DFT results

Compound, Space group, Case, Functional, Remark, Result
Zr4CoNi, I422, -, GGA-PBEsol, -, average DOS within approximately ±0.2 eV of the Fermi level 1.148 states/eV per atom; Voigt–Reuss–Hill shear modulus 27.54 GPa; E_VRH 77.19 GPa; C11 178.6 GPa; C12 141.8 GPa; C13 92.65 GPa
PbSe₃Zr, "Pm-3m, No. 221", -, TPSS, -, theoretical energy gap 0.2 eV
Co₃Fe₃Pt₂, "Fmmm, No. 69", -, N12, doubtful: it includes the strain energy of another functional's geometry, E_f -0.1 eV/atom
MgBeZn4S6, Cm, -1% uniaxial strain along [100], HSE, -, theoretical Eg (direct) 3.841 eV; mh* (harmonic average over directions) 0.622 m_e; E_strain 0.609 meV/atom; longitudinal stress in uniaxial tension (+) or compression (−) -0.919 GPa